Computed values

compound & symmetry & case & functional & remark & result \\
\hline
tetragonal In$_{4}$LiY$_{5}$ & P4/mmm & at 1 GPa & r2SCAN & - & relative volume change -1.784 % \\
orthorhombic GePb$_{3}$ & Pmmn & - & HSE06 & doubtful: it includes the strain energy of another functional's geometry & E$_{form}$ 0.26 eV atom⁻¹ \\
rhombohedral AlLaS$_{3}$ & R$\bar{3}$c & +1.5% uniaxial strain along [1-100] & PBEsol & - & calculated minimum direct energy gap 1.315 eV \\
VS2 & R3m & - & rev-vdW-DF2 & - & E$_{form}$ -1.04 eV atom⁻¹ \\